First-principles data

## hexagonal cadmium monosulfide, +3% uniaxial strain along [11-20]
PBEsol results
softest optical mode frequency at q = 0 (negative if unstable): 41.54 cm-1

## Ba3Ti2SnO9 [No. 38], +0.8% uniaxial strain along [001]
rigid-ion Morse (force field) results
remark: doubtful
atomic volume: 13.3 Å³ per atom

## MnZnO2 [No. 156], spins ferromagnetic
PBEsol results
E_f: -1.34 eV atom⁻¹

## Sr2ZrHfO6 [No. 225]
PBEsol results
electron effective mass m*: 0.48 m_e

## ScBi2FeO6 [No. 146], -1.2% uniaxial strain along [0001]
PBEsol+U results
net magnetization: 0.50 μ_B/atom

## CSi13 [No. 146]
PET-OMAD-S (machine-learned potential) results
softest optical mode frequency at q = 0 (negative if unstable): 151.7 cm-1

## NiAg3 [No. 25]
PBE results
atomic volume: 16.1 Å³ per atom

## NbSiC2 [No. 6]
SCAN results
remark: doubtful: it includes the strain energy of another functional's geometry
E_f: 0.00 eV atom⁻¹

## InAlPAs [No. 156], -1.6% biaxial strain in the (0001) plane
GW (G₀W₀@LDA) results
theoretical band gap: 0.85 eV

## Al4Se3Te3 [P2/m]
LDA results
density of states within about 0.2 eV of the Fermi energy: 0.169 states/eV per atom

## zirconium trisulphide (ZrS3) [No. 11], +2% biaxial strain in the (001) plane
GFN1-xTB (tight binding) results
remark: doubtful: it relaxed to a cell whose proportions differ from the given one's by over 8%
softest optical mode frequency at q = 0 (negative if unstable): 77.97 cm-1

## AlBN2 [No. 8]
MACE-MPA-0 (machine-learned potential) results
remark: doubtful: it includes the strain energy of another functional's geometry
E_f: -0.42 eV atom⁻¹